{"formula": "Na3LiPd2H12", "sg": "P-4m2, No. 115", "xc": "r2SCAN+rVV10", "magnetic moment [μB per atom]": 0.00}
{"formula": "TlSbO2", "sg": "C2/c, No. 15", "xc": "r2SCAN+rVV10", "magnetic moment [μB per atom]": 0.00}
{"formula": "lithium borocarbide", "sg": "P6_3/mmc, No. 194", "xc": "QSGW with the vertex", "quasiparticle band gap from QSGW including vertex corrections [eV]": 1.86, "smallest direct gap in vertex-corrected quasiparticle self-consistent GW [eV]": 2.18}
{"formula": "antimony(III) oxyfluoride", "sg": "P2_12_12_1, No. 19", "xc": "r2SCAN+D4", "mass density [g/cc]": 5.20}